| crystal | method | remark | result |
|---|---|---|---|
| Ge0.2Te0.3Se0.2S0.3 glass | r2SCAN with HSE06's shift | a learned potential made the glass; this method failed a lab check: Tauc gap, between like materials | theoretical Tauc band gap 1.11 eV |
| amorphous Al61Hf39 oxide | r2SCAN with HSE06's shift | a learned potential made the glass | theoretical Tauc band gap 5.79 eV; n (λ = 633 nm) 1.871 |
| Hf0.6Ti0.4O2 glass | r²SCAN | a learned potential made the glass | static relative permittivity εr 20.8 |
| Ta2O5-La2O3-HfO2 glass (36.4 mol% La2O3 and 18.2 mol% HfO2, balance Ta2O5) | r²SCAN | a learned potential made the glass | static relative permittivity εr 18.8 |